Simulation summary

Calculations on Fe₅BeO₈ (F-43m, No. 216) with PBE+U yield a mean atomic volume of 10 Å3/atom. Calculations on Hg₂CdMgTe₄ (Pmm2, No. 25) (uniaxially strained by +1.5% along [001]) with HSE06@PBE yield a calculated band gap of 1.0 eV. Calculations on Te (Pm-3m, No. 221) (strained +1.5% in shear between [110] and [001]) with GGA-PBE yield a ΔE vs. the undeformed cell of 0.164 meV per atom and a shearing stress of 0.093 GPa. With GGA-PBEsol, we obtain for MoAlN₂ (P-3m1, No. 164) a volumetric mass density of 6.881 g/cm3, a mean nearest-neighbour (NN) spacing of 2.054 Å, a lattice parameter along the a axis of 2.825 Å, a c-axis length of 5.272 Å and an average distance from the Al site to its 6 nearest neighbors of 2.007 Å.